Computed values

compound, space group, system, theory, result
Be2Li4P2S, I4/mmm, -, HSE06, "theoretical smallest direct band-gap energy Eg,dir 2.49 eV"
Ni2Mg5Ge, I4/mcm, -, "PBEsol, at 300 K with vibrations", PBEsol volume at room temperature including vibrational effects 17.85 Å3/atom
Ba7HgTe6, C2/m, -, PBE, ρ 5.18 g/cm^3; decomposition energy (negative if stable) 64 meV atom⁻¹; cohesive energy 3.56 eV per atom; density of states at the Fermi level 0.35 per eV per atom
YHBr, R-3m, -, PBE, formation energy -1.3 eV per atom
LaCeTaO6, P321, -, r²SCAN, ρ 7.24 g/cm^3; decomposition energy (negative if stable) 33 meV atom⁻¹; cohesive energy 7.21 eV per atom
TlZr3, Pm-3m, -, r²SCAN, V/N 22 Å3/atom
Nb3Te4, Pm-3m, "wavelength: 633, thickness: 10", "PBEsol, for the best-conducting or the mean polarisation", ħω_p of the lowest plasmon (most conductive polarisation or polarisation average) 19.14 eV
Sn2KAs2, R-3m, -, r²SCAN, formation energy -0.4 eV per atom